compound; symmetry; system; functional; remark; result
amorphous Ga-Zn mixed oxide with a molar Ga-to-Zn ratio of 1:5; -; "O atom (bonded to 4 Zn; 2.68 Å from the defect) at interstitial H (charge -1; as H on metal; nearest metals Zn at 1.6 Å, Zn at 1.8 Å, Zn at 1.9 Å, Zn at 3.3 Å and Zn at 3.4 Å)"; DFT (r2SCAN); "such values missed their lab check; a learned potential made the glass; usually not the lowest form at this charge"; "C_Q(¹⁷O) 1.71 MHz; asymmetry ηQ of the quadrupole coupling tensor 0.69"
reaction 2 Ru(tmm)(CO)3(g) + 3 SiH4(g) → Ru2Si3(s) + 4 C2H2(g) + 6 CO(g) + 8 H2(g); -; tmm: trimethylenemethane; rev-vdW-DF2; this method missed its lab check, putting depositions too far uphill; "ZPE-uncorrected reaction energy (electronic energies only) 10.38 eV; ΔG_rxn (200 °C, each gas at 1 bar) 0.70 eV; ΔG_rxn (300 °C, each gas at 1 bar) -1.06 eV; ΔG_rxn (400 °C, each gas at 1 bar) -2.83 eV"
O2(ads) → 2 O(ads) on mixed-terminated (Co/Si) CoSi(100); -; -; optB88-vdW//rev-vdW-DF2; not checked against measurements; reaction energy E_rxn, non-interacting separate adsorbates -3.52 eV
amorphous SiCN:H with a hydrogen content of 39 at.% (simulation cell Si36N22C28H54); -; reaction Si-CH3 + HBr → Si-Br + CH4 of one molecule with one Si-CH3 bond, at the bond with the lowest transition state found; r2SCAN on r2SCAN+rVV10 geometries; "barely checked against measurements; the glass is a bond-switching model; probably about 0.2 eV too low, to judge by coupled cluster on molecules; a higher saddle may lie on the way"; transition-state energy above the molecule's lowest state beside the bond 0.69 eV
isolated B⁰–Lu⁰ atom pair; -; lowest electronic state found, relative to the separate atoms; scalar-relativistic PBE0; not checked against measurements; "pair potential V(r) at r = 0.15 Å 10519.3 eV; pair potential V(r) at r = 0.2 Å 5796.5 eV; pair potential V(r) at r = 0.25 Å 3506.8 eV; pair potential V(r) at r = 0.3 Å 2277.9 eV; pair potential V(r) at r = 0.35 Å 1544.1 eV; pair potential V(r) at r = 0.4 Å 1072.8 eV"
amorphous indium gallium zinc oxide with an atomic ratio of In:Ga:Zn = 1:3:2; -; "Zn atom (neighbours O at 1.98, 1.99 and 2.13 Å; H at 1.63 Å; nearest metal Ga at 2.97 Å; 1.63 Å from the defect) at interstitial H (charge -1; as H on metal; nearest metals Zn at 1.6 Å, Ga at 1.8 Å, Zn at 2.8 Å, Zn at 2.9 Å and Ga at 2.9 Å)"; LAK on r2SCAN geometries; "such values missed their lab check; a learned potential made the glass; usually not the lowest form at this charge"; "⁶⁷Zn NQCC (C_Q) 22.5 MHz; asymmetry ηQ of the quadrupole coupling tensor 0.27"
SiGe (F-43m) at a substitutional P doping level of 8.7×10²⁰ cm⁻³ (Ge-site dopant fraction x = 3.7%); -; ordered alloy, periodic array of neutral dopants, at the undoped r2SCAN lattice, no spin-orbit coupling; TASK on r2SCAN geometries; the same calculation in HSE06 missed its lab check; "optical effective mass of the undoped host in the rigid-band approximation at the same electron concentration 0.362 m0; unscreened plasma frequency ħω_p (rigid-band model of the undoped host, same electron density) 1.82 eV"
bare NiAl(110); -; C atom (bonded to 3 H and Al) of intact adsorbed AlMeCl2, coverage 1.08 per nm²; r2SCAN ΔSCF on r2SCAN+rVV10 geometries; not checked against measurements; "core-level C 1s binding-energy shift (relative to C bonded to 3 H and Al in gaseous AlMeCl2, after adding the adsorbate-free surface's work function) -2.49 eV; initial-state part of the C 1s shift (relative to C bonded to 3 H and Al in gaseous AlMeCl2, after adding the adsorbate-free surface's work function) -0.60 eV; final-state (screening) part of the C 1s shift (relative to C bonded to 3 H and Al in gaseous AlMeCl2, after adding the adsorbate-free surface's work function) -1.89 eV"
zinc-blende SiGe; F-43m; Se on Si's site, an ordered alloy, charge +2, atom: Ge with 3 Si at 2.40 Å and 1 Se at 2.59 Å, 2.6 Å from the defect; r2SCAN ΔSCF; "such values missed their lab check; one k-point can split like atoms by about 0.3 eV"; initial-state contribution to the Ge 2p core-level shift relative to the perfect crystal 1.18 eV
isolated Te⁰–Re⁰ atom pair; -; lowest electronic state found, spin-unrestricted; scalar-relativistic r2SCAN; -; "expectation value of S² at a separation of 0.4 Å 0.76; expectation value of S² at a separation of 0.45 Å 1.16; expectation value of S² at a separation of 0.5 Å 1.75; expectation value of S² at a separation of 0.6 Å 0.75; expectation value of S² at a separation of 0.7 Å 0.76; expectation value of S² at a separation of 0.8 Å 0.76"
polar orthorhombic (Pca21) ZrO2 with Al on 6.25% of the cation sites and Ta on 6.25% of the cation sites; -; stress-free, one quasi-random Zr28Al2Ta2O64 cell; r2SCAN+rVV10; -; "mass density 6.196 g/cm³; effective phonon frequency of the polar modes 299 cm^-1"
gas-phase reaction ZnH(OH) → Zn + H2O; -; -; ωB97M-V//PBE0-D3(BJ); not checked against measurements; "298 K reaction enthalpy 27.9 kJ mol⁻¹; Gibbs free energy of reaction at 298 K and 1 bar -2 kJ mol⁻¹; Gibbs free energy of reaction at 500 K and 1 bar -21 kJ mol⁻¹; Gibbs free energy of reaction at 700 K and 1 bar -41 kJ mol⁻¹"